Relaxed structures from a DFT study of AlH2(CH3) adsorbed on Al-terminated NiAl(100)

They can include metastable forms and reference structures, such as a clean host or a free molecule. Learned potentials proposed many of the starting structures, and made any amorphous part.

A slab (Al49CH5Ni36), relaxed in rev-vdW-DF2 with the first 48 atoms held:
91
Lattice="10.3862 0 0 -3.9947 9.5872 0 0 0 25" pbc="T T F"
Al 1.997 0.4 6
Al 5.992 1.198 6
Al -0.399 1.997 6
Al 3.595 2.796 6
Al 7.59 3.595 6
Al 1.198 4.394 6
Al 5.193 5.193 6
Al -1.198 5.992 6
Al 2.796 6.791 6
Al 6.791 7.59 6
Al 0.399 8.389 6
Al 4.394 9.188 6
Ni 0 0 7.44
Ni 3.995 0.799 7.44
Ni 7.989 1.598 7.44
Ni 1.598 2.397 7.44
Ni 5.593 3.196 7.44
Ni -0.799 3.995 7.44
Ni 3.196 4.794 7.44
Ni 7.19 5.593 7.44
Ni 0.799 6.392 7.44
Ni 4.794 7.19 7.44
Ni -1.598 7.989 7.44
Ni 2.397 8.788 7.44
Al 1.997 0.4 8.881
Al 5.992 1.198 8.881
Al -0.399 1.997 8.881
Al 3.595 2.796 8.881
Al 7.59 3.595 8.881
Al 1.198 4.394 8.881
Al 5.193 5.193 8.881
Al -1.198 5.992 8.881
Al 2.796 6.791 8.881
Al 6.791 7.59 8.881
Al 0.399 8.389 8.881
Al 4.394 9.188 8.881
Ni 0 0 10.321
Ni 3.995 0.799 10.321
Ni 7.989 1.598 10.321
Ni 1.598 2.397 10.321
Ni 5.593 3.196 10.321
Ni -0.799 3.995 10.321
Ni 3.196 4.794 10.321
Ni 7.19 5.593 10.321
Ni 0.799 6.392 10.321
Ni 4.794 7.19 10.321
Ni -1.598 7.989 10.321
Ni 2.397 8.788 10.321
Al 2.006 0.396 11.746
Al -0.406 2.004 11.746
Al 5.994 1.198 11.784
Al 3.6 2.793 11.767
Al 7.59 3.593 11.779
Al 1.194 4.398 11.767
Al 5.218 5.196 11.757
Al -1.2 5.993 11.784
Al 2.789 6.815 11.757
Al 6.786 7.578 11.766
Al 0.397 8.388 11.779
Al 4.385 9.179 11.766
Ni 0.005 0.007 13.169
Ni 8.025 1.575 13.228
Ni 1.596 2.394 13.155
Ni 3.226 4.839 13.16
Ni -1.633 8.013 13.228
Ni 3.989 0.796 13.263
Ni 5.559 3.209 13.256
Ni -0.799 3.988 13.262
Ni 7.212 5.585 13.32
Ni 0.824 6.365 13.257
Ni 4.776 7.163 13.263
Ni 2.381 8.805 13.319
Al 1.966 0.427 14.603
Al 5.997 1.234 14.631
Al -0.362 1.979 14.603
Al 3.531 2.792 14.643
Al 7.599 3.549 14.613
Al 1.219 4.332 14.643
Al 5.211 5.178 14.625
Al -1.167 6.01 14.632
Al 2.776 6.802 14.626
Al 6.773 7.627 14.602
Al 0.353 8.38 14.613
Al 4.436 9.185 14.602
H 4.884 5.123 16.29
H 2.848 6.477 16.29
Al 3.144 4.714 16.611
C 3.084 4.604 18.573
H 3.599 3.696 18.921
H 2.042 4.557 18.925
H 3.567 5.476 19.038
